Li2CrO2F (P-3m1); HSE06 hybrid DFT; calculated band-gap energy 5.2 eV
Ba2SrPbSe4 (P2/m); r2SCAN+rVV10; hole effective mass mh* at 15° to the [101] axis 0.75 m₀; hole effective mass along b 0.78 m₀; hole effective mass mh* at 15° to the [10−1] axis 1.8 m₀
BaTeSe (C2); r2SCAN+rVV10; electron effective mass along a 0.094 m₀; electron effective mass along b 0.30 m₀; me* (⊥ ab) 5.5 m₀
RbO3 (P2_1); r2SCAN meta-GGA; average QTAIM charge of Rb 0.89 e; average QTAIM charge of O -0.30 e
BiMnNbO5 (P-1); r2SCAN+U; ⟨V_Bader⟩(Bi) 21.7 Å³; ⟨V_Bader⟩(Mn) 10.1 Å³; ⟨V_Bader⟩(Nb) 11.8 Å³; ⟨V_Bader⟩(O) 15.7 Å³
Ti2MnNiPt2Al2 (P-4m2); r2SCAN meta-GGA; magnetic moment per atom 0.0 μB per atom
Nd2Fe2Si2C (C2/m); r2SCAN meta-GGA (remark: 4f moments left out); logarithmic derivative of the magnetic moment with respect to volume 1.74; K 88.0 GPa
La2OSeF2 (R-3m); r2SCAN shifted to the HSE06 gap; long-wavelength index of refraction 2.10; electronic contribution to the dielectric constant 4.42; index of refraction at 589 nm 2.17; long-wavelength birefringence 0.034; 589 nm birefringence 0.035; Abbe number Vd 23
Y2Mo4O15 (P2_1/c); r2SCAN shifted to the HSE06 gap; long-wavelength index of refraction 1.97; electronic contribution to the dielectric constant 3.88; index of refraction at 589 nm 2.02; long-wavelength birefringence 0.062; 589 nm birefringence 0.065; Abbe number Vd 27
Mo3Cr3Si2 (R32); r2SCAN meta-GGA; magnetic moment per atom 0.0 μB per atom
NHS2O4F2 (P2_1); r2SCAN+rVV10; elastic tensor component C46 -2.5 GPa
LaAuAs (P6_3/mmc); r2SCAN meta-GGA; DOS at EF 0.092 per eV per atom
NiMn5O12 (C2/m); r2SCAN+U+rVV10; formation energy per atom -1.6 eV/atom
Sr3CoSb2O9 (C2/m); r2SCAN+U; electron band mass 0.43 m₀
Ac2AgNiO6 (P21/c); r2SCAN+U; ⟨V_Bader⟩(Ag) 11.9 Å³; ⟨V_Bader⟩(Ni) 7.3 Å³; ⟨V_Bader⟩(Ac) 20.3 Å³; ⟨V_Bader⟩(O) 11.8 Å³
MgIn2Ge (P4/mmm); r2SCAN meta-GGA; ħω_p 8.95 eV; Fermi velocity vF (rms) 12.8 ×10⁵ m/s; λ × ρ0 8.35 ×10⁻¹⁶ Ω m²; smallest principal plasma frequency 8.78 eV; highest plasma frequency ωp in any direction 9.30 eV; resistivity × MFP along the best axis 7.82 ×10⁻¹⁶ Ω m²